Computed values

Calculations on In3AlSb2As2 in Pmm2 with PBE yield a ΔE_mix vs. Pmm2 In3AlSb4 and Pmm2 In3AlAs4 of 25.62 meV per atom.
With PBE, we obtain for orthorhombic ordered In0.75Al0.25Sb0.125As0.875 in No. 38 a ΔE_mix vs. Pmm2 In3AlSb4 and Pmm2 In3AlAs4 of 8.524 meV per atom.